Within r2SCAN, an O atom (bonded to 2 Ga and 1 Zn; 3.37 Å from the defect) at an O vacancy (charge 0; the missing O was bonded to 1 In, 1 Ga and 1 Zn; nearest metals Ga at 1.5 Å, Zn at 1.7 Å, In at 2.1 Å, Ga at 2.8 Å and Ga at 3.3 Å) in amorphous InGaZnO4 of low density (5.53 g/cm³) (remark: not checked against measurements; a learned potential made the glass; with the core hole its sign may differ) is found to have a ΔEB(O 1s, initial state) with respect to the pristine-film O average of -0.36 eV and a ΔEB(O 1s, initial state) with respect to the same site in the defect-free cell of 0.00 eV.